Calculated properties

| formula | system | functional | remark | nuclear quadrupole coupling constant C_Q of ²H [MHz] | asymmetry η_Q of the quadrupole coupling tensor |
|---|---|---|---|---|---|
| amorphous mixed oxide of indium, gallium and zinc in the atomic proportions 1:1:4 | H atom (of a hydroxyl; nearest O at 0.970 and 1.91 Å; its O has Zn at 1.97 Å (which has 5 O), Zn at 2.07 Å (5 O), Zn at 2.09 Å (5 O)) at interstitial H (charge +1; as a hydroxyl; nearest metals Zn at 2.4 Å, Zn at 2.4 Å, Zn at 2.5 Å, Zn at 2.7 Å and In at 2.7 Å) | r²SCAN | such values missed their lab check, which had only other elements; a learned potential made the glass | 0.272 | 0.02 |
| non-crystalline In-Zn oxide of metal composition In:Zn = 2:1 | H atom (neighbours Zn at 1.82 Å (which has 4 O), In at 1.98 Å (5 O); nearest O at 2.27 and 2.45 Å; H at 1.260 Å) at two interstitial H from a split H2 (charge 0; as one H on metal and a hydroxyl; the metals nearest to either H are Zn at 1.8 Å, In at 2.0 Å, Zn at 2.5 Å, In at 2.6 Å and In at 2.6 Å) | LAK on r²SCAN geometries | such values missed their lab check, which had only other elements; a learned potential made the glass | -0.032 | 0.35 |
| amorphous In-Ga-Zn oxide (In:Ga:Zn = 3:1:1) | H atom (of a hydroxyl; nearest O at 0.984 and 1.82 Å; its O has Ga at 2.07 Å (which has 5 O), Ga at 2.23 Å (6 O), In at 2.26 Å (6 O)) at interstitial H (charge -1; as a hydroxyl; nearest metals Ga at 2.5 Å, In at 2.7 Å, Ga at 2.7 Å, In at 2.9 Å and Ga at 3.1 Å) | HSE06 on r²SCAN geometries | such values missed their lab check, which had only other elements; a learned potential made the glass; it may ionize in a larger cell; metals trap two of the electrons, and in HSE06 such forms are almost never as stable as charge +1; includes a lasting rearrangement of the glass | 0.236 | 0.02 |
| amorphous In-Ga-Zn oxide (In:Ga:Zn = 2:3:1) | H atom (neighbours Ga at 1.63 Å (which has 4 O); nearest O at 2.54 and 2.67 Å) at an O vacancy holding one H (charge +1; as H on metal; the missing O was bonded to 1 In and 2 Ga; nearest metals Ga at 1.6 Å, In at 2.5 Å, Ga at 2.8 Å, Ga at 2.8 Å and In at 3.2 Å) | HSE06 on r²SCAN geometries | such values missed their lab check, which had only other elements; a learned potential made the glass; includes a lasting rearrangement of the glass | 0.065 | 0.07 |
| amorphous Ga-Zn oxide (Ga:Zn = 1:5) | H atom (neighbours Zn at 1.69 Å (which has 3 O), Ga at 1.78 Å (4 O), Zn at 2.24 Å (4 O); nearest O at 2.51 and 2.60 Å) at interstitial H (charge -1; as H on metal; nearest metals Zn at 1.7 Å, Ga at 1.8 Å, Zn at 2.2 Å, Zn at 3.0 Å and Zn at 3.1 Å) | LAK on r²SCAN geometries | such values missed their lab check, which had only other elements; a learned potential made the glass; usually not the lowest form at this charge | 0.060 | 0.38 |
| amorphous mixed oxide of indium, gallium and zinc in the atomic proportions 1:2:1 | H atom (neighbours In at 1.76 Å (which has 4 O), Zn at 1.94 Å (3 O); nearest O at 2.67 and 2.76 Å) at an O vacancy holding one H (charge -1; as H on metal; the missing O was bonded to 1 In, 1 Ga and 1 Zn; nearest metals Zn at 1.7 Å, Ga at 1.9 Å, In at 2.6 Å, Ga at 3.0 Å and Ga at 3.4 Å) | r²SCAN | such values missed their lab check, which had only other elements; a learned potential made the glass; it may ionize in a larger cell; metals trap two of the electrons, and in HSE06 such forms are almost never as stable as charge +1 | 0.061 | 0.17 |
| amorphous In-Ga-Zn oxide (In:Ga:Zn = 2:1:1) | H atom (of a hydroxyl; nearest O at 0.975 and 1.91 Å; its O has Ga at 2.12 Å (which has 5 O), In at 2.15 Å (5 O), In at 2.27 Å (6 O)) at interstitial H (charge -1; as a hydroxyl; nearest metals In at 2.4 Å, Ga at 2.5 Å, In at 2.8 Å, In at 2.8 Å and In at 3.2 Å) | r²SCAN | such values missed their lab check, which had only other elements; a learned potential made the glass; it may ionize in a larger cell; metals trap two of the electrons, and in HSE06 such forms are almost never as stable as charge +1; includes a lasting rearrangement of the glass | 0.265 | 0.03 |
| non-crystalline Ga-Zn oxide of metal composition Ga:Zn = 1:1 | H atom (neighbours Ga at 1.55 Å (which has 3 O); nearest O at 2.71 and 2.83 Å) at an O vacancy holding one H (charge +1; as H on metal; the missing O was bonded to 3 Ga; nearest metals Ga at 1.9 Å, Ga at 2.4 Å, Ga at 2.8 Å, Zn at 2.9 Å and Zn at 3.4 Å) | HSE06 on r²SCAN geometries | such values missed their lab check, which had only other elements; a learned potential made the glass | 0.078 | 0.02 |
| amorphous mixed oxide of indium, gallium and zinc in the atomic proportions 1:1:2 | H atom (of a hydroxyl; nearest O at 0.973 and 1.82 Å; its O has Zn at 2.04 Å (which has 5 O), Ga at 2.10 Å (5 O), Zn at 2.15 Å (5 O)) at interstitial H (charge -1; as a hydroxyl; nearest metals Zn at 2.5 Å, Ga at 2.5 Å, Zn at 2.6 Å, Ga at 2.7 Å and Zn at 2.8 Å) | r²SCAN | such values missed their lab check, which had only other elements; a learned potential made the glass; metals trap two of the electrons, and in HSE06 such forms are almost never as stable as charge +1; includes a lasting rearrangement of the glass | 0.262 | 0.03 |
| non-crystalline In-Zn oxide of metal composition In:Zn = 1:2 | H atom (neighbours Zn at 1.68 Å (which has 3 O), Zn at 1.74 Å (4 O), In at 1.95 Å (3 O); nearest O at 2.49 and 2.65 Å) at an O vacancy with two H 4.1 and 4.2 Å away (charge 0; as two H on metals; the missing O was bonded to 4 In; the metals nearest to the vacant site are In at 2.3 Å, In at 2.6 Å, In at 2.6 Å, In at 2.8 Å and Zn at 3.0 Å) | HSE06 on r²SCAN geometries | such values missed their lab check, which had only other elements; a learned potential made the glass | -0.058 | 0.21 |
| amorphous In-Ga-Zn oxide (In:Ga:Zn = 2:1:2) | H atom (neighbours Ga at 1.60 Å (which has 3 O), In at 2.17 Å (4 O); nearest O at 2.74 and 2.76 Å) at an O vacancy holding two H (charge +2; as one H on metal and a hydroxyl; the missing O was bonded to 1 In, 1 Ga and 1 Zn; nearest metals Ga at 1.7 Å, In at 2.3 Å, Zn at 2.4 Å, In at 3.3 Å and Zn at 3.4 Å) | r²SCAN | such values missed their lab check, which had only other elements; a learned potential made the glass | 0.075 | 0.12 |
| non-crystalline In-Ga oxide of metal composition In:Ga = 1:2 | H atom (of a hydroxyl; nearest O at 0.971 and 2.54 Å; its O has Ga at 1.93 Å (which has 5 O), In at 2.41 Å (7 O)) at interstitial H (charge +1; as a hydroxyl; nearest metals Ga at 2.3 Å, In at 2.7 Å, Ga at 3.1 Å, In at 3.3 Å and Ga at 3.3 Å) | HSE06 on r²SCAN geometries | such values missed their lab check, which had only other elements; a learned potential made the glass | 0.290 | 0.07 |
| non-crystalline In-Zn oxide of metal composition In:Zn = 1:1 | H atom (neighbours In at 1.82 Å (which has 5 O), Zn at 2.10 Å (4 O); nearest O at 2.61 and 2.80 Å) at an O vacancy holding one H (charge -1; as H on metal; the missing O was bonded to 1 In and 3 Zn; nearest metals Zn at 2.2 Å, Zn at 2.2 Å, Zn at 2.2 Å, In at 2.3 Å and Zn at 2.7 Å) | HSE06 on r²SCAN geometries | such values missed their lab check, which had only other elements; a learned potential made the glass; it may ionize in a larger cell; metals trap two of the electrons, and in HSE06 such forms are almost never as stable as charge +1 | 0.050 | 0.15 |
| non-crystalline In-Ga oxide of metal composition In:Ga = 3:1 | H atom (of a hydroxyl; nearest O at 0.987 and 1.79 Å; its O has In at 2.21 Å (which has 5 O), In at 2.22 Å (4 O)) at interstitial H (charge -1; as a hydroxyl; nearest metals In at 2.5 Å, In at 2.6 Å, In at 2.8 Å, In at 3.0 Å and In at 3.3 Å) | LAK on r²SCAN geometries | such values missed their lab check, which had only other elements; a learned potential made the glass; it may ionize in a larger cell; metals trap two of the electrons, and in HSE06 such forms are almost never as stable as charge +1 | 0.229 | 0.06 |
| non-crystalline In-Zn oxide of metal composition In:Zn = 5:1 | H atom (of a hydroxyl; nearest O at 1.016 and 1.62 Å; its O has Zn at 2.09 Å (which has 4 O), In at 2.19 Å (5 O), In at 2.28 Å (5 O)) at interstitial H (charge -1; as a hydroxyl; nearest metals Zn at 2.5 Å, In at 2.7 Å, In at 2.9 Å, In at 2.9 Å and In at 3.1 Å) | HSE06 on r²SCAN geometries | such values missed their lab check, which had only other elements; a learned potential made the glass; it may ionize in a larger cell; metals trap two of the electrons, and in HSE06 such forms are almost never as stable as charge +1; includes a lasting rearrangement of the glass | 0.166 | 0.03 |
| In2O3 in the amorphous phase | H atom (of a hydroxyl; nearest O at 1.004 and 1.67 Å; its O has In at 2.22 Å (which has 6 O), In at 2.24 Å (4 O), In at 2.46 Å (6 O)) at interstitial H (charge -1; as a hydroxyl; nearest metals In at 2.5 Å, In at 2.6 Å, In at 2.7 Å, In at 2.8 Å and In at 2.9 Å) | LAK on r²SCAN geometries | such values missed their lab check, which had only other elements; a learned potential made the glass; it may ionize in a larger cell; metals trap two of the electrons, and in HSE06 such forms are almost never as stable as charge +1; includes a lasting rearrangement of the glass | 0.182 | 0.06 |
| non-crystalline In-Ga oxide of metal composition In:Ga = 1:5 | H atom (of a hydroxyl; nearest O at 0.991 and 1.78 Å; its O has Ga at 2.00 Å (which has 5 O), In at 2.22 Å (6 O), In at 2.32 Å (5 O)) at interstitial H (charge +1; as a hydroxyl; nearest metals Ga at 2.5 Å, Ga at 2.6 Å, In at 2.8 Å, Ga at 2.8 Å and In at 2.9 Å) | HSE06 on r²SCAN geometries | such values missed their lab check, which had only other elements; a learned potential made the glass | 0.219 | 0.05 |
| melt-quenched amorphous InGaZnO4 (quench rate 270 K/ps) | H atom (neighbours Ga at 1.51 Å (which has 3 O); nearest O at 2.24 and 2.64 Å) at an O vacancy with one H 4.0 Å away (charge -1; as H on metal; the missing O was bonded to 2 In and 1 Ga; the metals nearest to the vacant site are Zn at 1.7 Å, In at 2.0 Å, In at 2.5 Å, Zn at 3.0 Å and Ga at 3.5 Å) | HSE06 on r²SCAN geometries | such values missed their lab check, which had only other elements; a learned potential made the glass; it may ionize in a larger cell; metals trap two of the electrons, and in HSE06 such forms are almost never as stable as charge +1 | 0.096 | 0.05 |
| amorphous mixed oxide of indium, gallium and zinc in the atomic proportions 1:4:1 | H atom (of a hydroxyl; nearest O at 0.983 and 1.90 Å; its O has Ga at 2.03 Å (which has 5 O), Ga at 2.06 Å (5 O), In at 2.49 Å (5 O)) at interstitial H (charge -1; as a hydroxyl; nearest metals Ga at 2.4 Å, Ga at 2.5 Å, Ga at 2.6 Å, Ga at 3.0 Å and In at 3.1 Å) | r²SCAN | such values missed their lab check, which had only other elements; a learned potential made the glass; metals trap two of the electrons, and in HSE06 such forms are almost never as stable as charge +1 | 0.237 | 0.06 |
| amorphous In-Ga-Zn oxide (In:Ga:Zn = 2:1:3) | H atom (of a hydroxyl; nearest O at 0.970 and 2.22 Å; its O has Zn at 2.05 Å (which has 4 O), In at 2.20 Å (6 O), In at 2.50 Å (6 O)) at interstitial H (charge +1; as a hydroxyl; nearest metals Zn at 2.4 Å, In at 2.5 Å, Zn at 2.7 Å, In at 2.7 Å and Ga at 3.0 Å) | r²SCAN | such values missed their lab check, which had only other elements; a learned potential made the glass; includes a lasting rearrangement of the glass | 0.288 | 0.02 |
| amorphous mixed oxide of indium, gallium and zinc in the atomic proportions 2:2:1 | H atom (of a hydroxyl; nearest O at 0.989 and 1.80 Å; its O has In at 2.32 Å (which has 6 O), In at 2.34 Å (5 O), In at 2.35 Å (6 O)) at interstitial H (charge +1; as a hydroxyl; nearest metals In at 2.7 Å, Zn at 2.9 Å, In at 3.0 Å, Zn at 3.0 Å and In at 3.0 Å) | r²SCAN | such values missed their lab check, which had only other elements; a learned potential made the glass; includes a lasting rearrangement of the glass | 0.222 | 0.02 |
| non-crystalline In-Ga oxide of metal composition In:Ga = 1:1 | H atom (of a hydroxyl; nearest O at 1.016 and 1.54 Å; its O has Ga at 1.81 Å (which has 4 O), Ga at 1.90 Å (4 O)) at interstitial H (charge -1; as a hydroxyl; nearest metals Ga at 2.4 Å, Ga at 2.6 Å, Ga at 2.6 Å, In at 2.7 Å and In at 3.4 Å) | HSE06 on r²SCAN geometries | such values missed their lab check, which had only other elements; a learned potential made the glass; metals trap two of the electrons, and in HSE06 such forms are almost never as stable as charge +1 | 0.154 | 0.17 |
| non-crystalline In-Ga oxide of metal composition In:Ga = 2:1 | H atom (of a hydroxyl; nearest O at 0.967 and 2.19 Å; its O has In at 2.15 Å (which has 5 O), In at 2.30 Å (7 O), In at 2.56 Å (7 O)) at interstitial H (charge -1; as a hydroxyl; nearest metals In at 2.6 Å, In at 2.6 Å, Ga at 2.8 Å, Ga at 2.9 Å and In at 2.9 Å) | r²SCAN | such values missed their lab check, which had only other elements; a learned potential made the glass; it may ionize in a larger cell; metals trap two of the electrons, and in HSE06 such forms are almost never as stable as charge +1; includes a lasting rearrangement of the glass | 0.294 | 0.04 |
| amorphous mixed oxide of indium, gallium and zinc in the atomic proportions 4:1:1 | H atom (of a hydroxyl; nearest O at 0.988 and 1.83 Å; its O has In at 2.16 Å (which has 6 O), In at 2.23 Å (5 O), In at 2.51 Å (6 O)) at interstitial H (charge +1; as a hydroxyl; nearest metals Ga at 2.6 Å, In at 2.6 Å, In at 2.8 Å, In at 3.0 Å and In at 3.3 Å) | r²SCAN | such values missed their lab check, which had only other elements; a learned potential made the glass; the structure isn't a minimum in HSE06; includes a lasting rearrangement of the glass | 0.226 | 0.07 |